First-principles data

compound  symmetry  system  functional  remark  result
intermetallic TiMo  -  (010) surface slab, film thickness ~9 Å, {110}-oriented with respect to the parent cubic axes, Ta in place of the outermost Ti  LDA  -  electronic density of states near the Fermi level (within about 0.2 eV) 0.987 states/eV per atom
2H-plumbous iodide  -  2D form, layer count 1  CHGNet 0.3.0+D3(BJ) (machine-learned potential)  -  minimum optical phonon frequency ω_min at the Γ point (imaginary modes negative) 32.18 cm-1
Mg3SiGe2N6  P31m  -  HSE06@PBE  -  calculated bandgap energy 1.9 eV
SnSi3Ge4  P3m1  Al substituting for Sn, 1 in 4  PBEsol  -  unit-cell parameter a 3.978 angstrom; lattice parameter c 13.27 angstrom; average distance from the impurity site to the 4 nearest atoms 2.436 angstrom; ΔV_atom/V_atom -1.319 %
beta-antimony dioxide(001) surface  No. 15  11.7 Å slab  PBEsol  -  ⟨d_NN⟩ 1.980 angstrom; distance between the top and bottom atomic planes of the slab 11.62 angstrom; closest atom–atom distance 1.932 angstrom
cubic metallic silver(110) surface  No. 225  7.2 Å slab  PBE  -  DOS(E_F) 0.258 states/eV per atom
monoclinic Ga3Al2As4Sb  No. 8  neutral antisite Sb on the Ga sublattice (SbGa) (site 1 of 3), simulation box of 30 atoms  PBE  doubtful  net magnetic moment of the simulation cell (spin only) 0.223 μB; largest local magnetic moment (spin contribution) 0.026 μB
orthorhombic WGeSi(001) surface  No. 63  4.6 Å slab  r²SCAN  -  work function φ 4.8 eV
monoclinic Sn2GePb  No. 5  -  PET-OMat-S (machine-learned potential)  -  average volume per atom 35 A^3/atom
trigonal hafnium zirconium tantalum nitride (Hf2ZrTa3N6)  No. 156  substitutional S on the N site (SN) (site 6 of 6), 1 out of 24  r²SCAN  doubtful: two programs disagree under PBEsol  ΔE_sub 3.2 eV
A15 Mo3Ga  -  -  PBEsol  -  electronic density of states near the Fermi level (within about 0.4 eV) 0.444 states/eV per atom
2H-tungsten(IV) selenide  -  substitutional Ta on the W site (TaW), biaxial ε_∥ = +0.8% on (0001), 25% Ta  PBE+D3(BJ)  -  unit-cell parameter a 3.307 angstrom; lattice parameter c 12.74 angstrom; average distance from the impurity site to the 6 nearest atoms 2.572 angstrom; ΔV_atom/V_atom -0.075 %
Ti2W3  C2/m  -  PET-OMAD-S (machine-learned potential)  -  average volume per atom 16 A^3/atom
tetragonal intermetallic CaMnBi2(100) surface  No. 129  4.5 Å slab  PET-OMat-S (machine-learned potential)  not the ground state  surface energy γ 0.4 J m-2
monoclinic hafnium zirconate(100) surface  No. 4  15.1 Å slab  PBEsol  -  surface energy γ 1.7 J m-2
rhombohedral GaAlNAs(11-20) surface  No. 160  7.1 Å slab  PBEsol  -  surface energy γ 0.3 J m-2